DFT results

orthorhombic ZrPtSi2 (Cmcm, No. 63) by r2SCAN meta-GGA -> theoretical E_gap 0.00 eV
CaPdGa2Ge (I4mm), (100) surface, 4.1 Å film by PBEsol+SOC -> theoretical E_gap 0.00 eV
Sc3Zr2Co2, (001) slab, around 15 Å in thickness, indices relative to the ordered structure's axes, outermost Sc exchanged for Y by r2SCAN meta-GGA -> theoretical E_gap 0.00 eV
Pt4Ni5, (100) slab, around 8 Å thick, {110} surface in the parent cubic setting, substitutional Co on the outermost Ni sites by HSEsol -> theoretical E_gap 0.00 eV
orthorhombic Cs2Zn7CdP2As4 (Fmm2, No. 42) by WC -> theoretical E_gap 0.00 eV
(110)-oriented monoclinic Pb2CdSeTe2 surface (C2/m, No. 12), film 8.3 angstroms in thickness by HISS -> theoretical E_gap 1.93 eV
(110)-oriented tetragonal ScFeAl2 surface (P4/mmm, No. 123), film 6.2 angstroms in thickness by PBEsol+DMFT -> theoretical E_gap 0.00 eV
V3Mo (Fm-3m), (110) surface, 8.5 Å film by HISS -> theoretical E_gap 0.00 eV